- ordered Cd0.5Zn0.5Te (P-4m2), -1.5% uniaxial strain along [100], other dimensions held: PBEsol mean distance to the nearest neighbour 2.669 Å, shortest distance from Cd to its first shell of neighbours 2.781 Å, longest distance from Cd to its first shell of neighbours 2.784 Å
- ZrV2N3 (Immm), on the lattice of ZrTi2N3: PBEsol mean distance to the nearest neighbour 2.082 Å, mean distance from the V site to its 6 nearest neighbours 2.152 Å
- Al3PAs2 (Imm2), -1.5% uniaxial strain along [010], other dimensions held: PBEsol mean distance to the nearest neighbour 2.388 Å, shortest distance from P to its first shell of neighbours 2.357 Å, longest distance from P to its first shell of neighbours 2.382 Å
- ordered CdS0.5Se0.5 (P3m1), +1.5% uniaxial strain along [0001], other dimensions held: PBEsol mean distance to the nearest neighbour 2.561 Å, shortest distance from Cd to its first shell of neighbours 2.536 Å, longest distance from Cd to its first shell of neighbours 2.653 Å
- Mg3N2O8 (P2_1/c), +2% uniaxial strain along [001], other dimensions held: PBE mean distance to the nearest neighbour 1.537 Å, shortest distance from Mg to its first shell of neighbours 2.006 Å, longest distance from Mg to its first shell of neighbours 2.179 Å
- SbPbPCl, 2D sheet: PBE mean distance to the nearest neighbour 2.718 Å, height between the outermost atoms 6.065 Å, lattice constant a 3.809 Å, mean distance from the Sb site to its 6 nearest neighbours 2.791 Å
- RhCo (P-6m2), +2.4% biaxial strain in the (10-10) plane, other dimensions held: PBEsol mean distance to the nearest neighbour 2.610 Å, shortest distance from Rh to its first shell of neighbours 2.610 Å, longest distance from Rh to its first shell of neighbours 2.683 Å
- ordered Zr0.5Ti0.5PCl, 2D sheet, +0.5% biaxial strain in its plane: PBE mean distance to the nearest neighbour 2.522 Å, height between the outermost atoms 5.400 Å, shortest distance from Ti to its first shell of neighbours 2.481 Å, longest distance from Ti to its first shell of neighbours 2.541 Å
- LaCeH6 (R-3m), +3% biaxial strain in the (11-20) plane, other dimensions held: PBE mean distance to the nearest neighbour 2.400 Å, shortest distance from Ce to its first shell of neighbours 2.401 Å, longest distance from Ce to its first shell of neighbours 2.441 Å
- Al3NPAs (P3m1), -2.4% biaxial strain in the (0001) plane, other dimensions held: PBEsol mean distance to the nearest neighbour 2.121 Å, shortest distance from P to its first shell of neighbours 2.261 Å, longest distance from P to its first shell of neighbours 2.325 Å
- B5P3As2 (R3m), +3% biaxial strain in the (0001) plane, other dimensions held: r2SCAN mean distance to the nearest neighbour 2.006 Å, shortest distance from P to its first shell of neighbours 1.958 Å, longest distance from P to its first shell of neighbours 2.050 Å
- Ti2WAl5 (Pmm2), +2% biaxial strain in the (001) plane, other dimensions held: PBEsol mean distance to the nearest neighbour 2.725 Å, shortest distance from Al to its first shell of neighbours 2.690 Å, longest distance from Al to its first shell of neighbours 2.983 Å